Simulation summary

1. Cs2Li4O3 in I4/mmm: optB86b-vdW calculated band-gap energy 2.2 eV
2. InTaN2 in P4/nmm: r²SCAN calculated band-gap energy 0.0 eV
3. LiPaO3 in R-3: HSE calculated band-gap energy 5.0 eV
4. Cd3(SO4)F4 in P-3: HSE06+D3 calculated band-gap energy 4.4 eV
5. Ag15Be8AuGe8O32 in I-4: HSE calculated band-gap energy 1.7 eV
6. SrIr2P2 in P3221: HSE calculated band-gap energy 0.6 eV
7. Ti4N5 in Fmmm: r²SCAN calculated band-gap energy 0.0 eV
8. K11CuSi12O12N12 in P1: HSE calculated band-gap energy 4.5 eV
9. Zr14N15 in P-3m1: r²SCAN calculated band-gap energy 0.0 eV
10. CdP2O6N2H6 in P3: HSE calculated band-gap energy 6.2 eV
11. Ca3Si4B12 in Cmmm: r²SCAN calculated band-gap energy 0.0 eV
12. ordered Ge0.4375Si0.5625 in P1: HSE calculated band-gap energy 1.1 eV